cubic ZnCuYMg (F4̄3m) by WC => calculated E_gap 0.00 eV
Ca2Cu2AsBi (Amm2) by optB88-vdW => calculated E_gap 0.00 eV